First-principles data

## monoclinic Y$_3$ONSe$_2$ (space group C2/m), at 300 K
r²SCAN results
phonon thermal conductivity in the a direction inside one 100 nm grain: 2.6 W/(m·K)
lattice thermal conductivity along the b axis within a single 100 nm grain: 5.0 W/(m·K)
lattice thermal conductivity κ$_L$ of an individual 100 nm crystallite along the c axis: 2.4 W/(m·K)